DFT results

* unsupported (100) nanosheet comprising 6 cationic layers of orthorhombic Pca21-ZrO2, polar axis ∥ c, 2 O_ads (peroxide)/26 Å² on each face: PBEsol on r2SCAN+rVV10 geometries (remark: not checked against measurements) surface energy per unit area (mean of both faces, relative to the crystal and free O2 at 0 K) 1.72 J m⁻², formation energy relative to monoclinic P21/c bulk and gas-phase O2 at 0 K 513.8 meV per cation, total energy of the corresponding bulk phase relative to the bulk m-phase (P21/c) 52.3 meV per cation, energy change on O2 uptake by the bare film to form peroxide, per oxygen atom added (negative if favored) 0.215 eV, vacuum-level difference ΔE_vac between the two sides (absolute value) 0.00 eV
* a free-standing (010) film of 6 cation layers cut from polar orthorhombic (Pca21) Hf0.5Zr0.5O2, polar axis c, Hf and Zr in alternate planes, at +1.5% biaxial strain, bare: LDA on r2SCAN+rVV10 geometries (remark: not checked against measurements; it may have no barrier to the lower form; only metastable) surface energy per unit area (mean of both faces, relative to the equally strained crystal) 1.93 J m⁻², relative energy (unstrained monoclinic P21/c bulk taken as zero) 633.3 meV per cation, vacuum-level difference ΔE_vac between the two sides (absolute value) 0.00 eV